Computed values

Within rev-vdW-DF2, the elementary step SiHBr$_3$* + * → SiHBr$_2$* + Br* on Mo$_5$Si$_3$(110) with Si termination is found to have a r(Br···Si) of the scissile bond in the transition structure of 2.42 Å, a ν‡ (magnitude of the imaginary frequency, fixed slab) of 74 cm^-1, a q$_{ads}$(TS), net Bader charge of -0.22 e and a ΔE$_{ZPE}$‡ for the forward reaction of 0.01 eV.